Simulation summary

Ba5 Si3 in P4/ncc, v(Si)⁰ center (next to 1 Si), Si-rich case, periodic cell with 32 atoms; r²SCAN; E_form 1.75 eV
TiS2, neutral Ti vacancy in a sheet, 48-atom cell, Ti-rich; GGA-PBE; E_form 7.29 eV
Li2Si in R-3m, neutral Li interstitial, 24-atom cell, Si-rich; RPBE; E_form -0.26 eV
Mn1 P4 Rh1 in P2/m, P(Mn)⁰ center, supercell size: 24 atoms, reference: pure elements; LDA; E_form 4.13 eV
Co2 Ir1 in Immm, v(Co)⁰ center, biaxially strained by +4.5% in the (010) plane, supercell of 24 atoms, cobalt-rich; GGA-PBE; E_form 1.60 eV
In1 N3 Sc2 in P3̄m1, v(In)⁰ center, supercell size: 48 atoms, reference: pure elements; r²SCAN; E_form 5.42 eV
half-Heusler TiCoSb in F-43m, neutral Ti vacancy, 24-atom cell, from the pure elements; GGA-PBE; E_form 3.66 eV
anatase hafnium oxide, v(O)⁰ center, Hf-rich case, periodic cell with 30 atoms; r²SCAN; E_form 1.31 eV
In2 S6 Zn3 in P3m1, v(Zn)⁰ center (site 3 of 3), supercell size: 33 atoms, reference: pure elements; PBE+D3(BJ); E_form 2.36 eV
rutile SnO2 in P42/mnm, neutral Sn vacancy, 24-atom cell, O-rich; GGA-PBE (remark: doubtful: it includes the strain energy of another functional's geometry); E_form 6.96 eV
Ag1 Al1 Li2 in F4̄3m, Ag(Al)⁰ center, supercell size: 32 atoms, reference: pure elements; MACE-MPA-0 (machine-learned potential); E_form 0.24 eV
K4 P2 Zn1 in R3̄m, Zn(P)⁰ center, supercell size: 28 atoms, reference: pure elements; MACE-MPA-0 (machine-learned potential); E_form 2.34 eV
beta-silicon nitride, Liᵢ⁰ center, Si-rich case, periodic cell with 28 atoms; PBE+D3(BJ) (remark: doubtful: it includes the strain energy of another functional's geometry); E_form 1.68 eV
Re7B3 in P63mc, neutral Re vacancy (site 1 of 3), 40-atom cell, Re-rich; r²SCAN; E_form 1.46 eV
Cd1 Mg1 S2 in R3̄m, v(Mg)⁰ center, supercell size: 28 atoms, reference: pure elements; PBE+D4 (remark: doubtful: it includes the strain energy of another functional's geometry); E_form 5.13 eV
Ge1 Sb2 Se2 Te2 in R3m, v(Te)⁰ center (3-fold site), supercell size: 28 atoms, reference: pure elements; r²SCAN+rVV10 (remark: doubtful: it includes the strain energy of another functional's geometry); E_form 2.19 eV
Cd2 Hg1 S2 Se1 in P3m1, Hᵢ⁰ center, supercell size: 24 atoms, reference: pure elements; revPBE (remark: doubtful: it includes the strain energy of another functional's geometry); E_form 1.08 eV
Ge1 Si3 W2 in Amm2, Ge(Si)⁰ center (next to 3 Ge, 2 Si and 5 W), supercell size: 36 atoms, reference: pure elements; GGA-PBE; E_form 0.69 eV
zirconia in Ccce, v(Zr)⁰ center, biaxially strained by +2% in the (110) plane, supercell of 24 atoms, zirconium-rich; LDA; E_form 17.16 eV
B1 cadmium oxide, v(O)⁰ center, O-rich case, periodic cell with 32 atoms; GGA-PBE; E_form 2.52 eV
Ge3 N8 Sn3 in R3, v(N)⁰ center (next to 2 Ge and 1 Sn), supercell size: 28 atoms, reference: pure elements; PET-OMat-S (machine-learned potential); E_form 1.06 eV
sodium oxide in Fm3̄m, Cuᵢ⁰ center, O-rich case, periodic cell with 48 atoms; r²SCAN; E_form 3.63 eV
Ta2Nb3N5 in P-6m2, neutral Nb vacancy (site 2 of 2), 40-atom cell, from the pure elements; PET-OMAD-S (machine-learned potential); E_form 2.90 eV
Al3 Ga1 N4 in Pm, Ga(Al)⁰ center (site 1 of 3), supercell size: 32 atoms, reference: pure elements; GGA-PBEsol; E_form 1.82 eV